{"formula": "Au1 Ba1 Sn3", "sg": "I4mm, No. 107", "case": "Cd_{Au} center, 1 in 5", "xc": "hybrid DFT (HSE06)", "remark": "doubtful", "energy of substitution [eV]": 0.9}
{"formula": "barium iron niobate", "sg": "P4/mmm, No. 123", "case": "neutral v_{Fe} center, 40-atom cell, from the pure elements", "xc": "optB88-vdW", "remark": "not the ground state; doubtful: it includes the strain energy of another functional's geometry", "formation energy E_f [eV]": 2.3}
{"formula": "Co1 Pd1 Zn6", "sg": "P4/mmm, No. 123", "xc": "r2SCAN+rVV10", "near-Fermi-level density of states (DOS, window half-width ≈ 0.4 eV) [states/eV per atom]": 0.474}
{"formula": "Ag1 Cu1 Ir2 Ni12", "sg": "Cmmm, No. 65", "xc": "MACE-MPA-0 (machine-learned potential)", "formation enthalpy [eV atom⁻¹]": 0.1}
{"formula": "As1 Nb4 P3", "sg": "Cm, No. 8", "case": "Si_{As} center (site 2 of 2), 1 in 4", "xc": "hybrid DFT (HSE06)", "near-Fermi-level density of states (DOS, window half-width ≈ 0.4 eV) [states/eV per atom]": 0.205}
{"formula": "epsilon-indium(III) sulfide(10-10) slab", "case": "5.7 Å film", "xc": "hybrid DFT (HSE06)", "average distance from each atom to its closest neighbor [angstrom]": 2.420, "slab thickness between the outermost nuclei [angstrom]": 6.148, "minimum nearest-neighbour distance [angstrom]": 2.379}
{"formula": "Bi3 Ni1(010) slab", "sg": "Pnma, No. 62", "case": "10.2 Å film", "observed": "bulk Bi3 Ni1 (orthorhombic, Pnma): band gap = 0 eV (a metal, no gap)", "xc": "hybrid DFT (HSE06)", "calculated energy gap [eV]": 0.0}
{"formula": "Ga1 In3 S1 Se3", "sg": "Pm, No. 6", "xc": "HSE06+D3(BJ)", "electron band mass [m₀]": 0.14}